{"formula": "AlIn5PNAs3Sb", "sg": "No. 1", "xc": "rSCAN", "remark": "doubtful: it includes the strain energy of another functional's geometry", "energy of mixing from AlIn5P2As3Sb and AlIn5N2As3Sb in the P1 structure [meV/atom]": 7.814}